Calculated properties

InAl4N2P3 (R3m), +3% biaxial strain in the (10-10) plane | HSE06 hybrid DFT | theoretical direct band gap: 0.151 eV | energy relative to the unstrained structure: 20.51 meV atom⁻¹ | mean in-plane stress σ∥ (positive = tensile): 6.216 GPa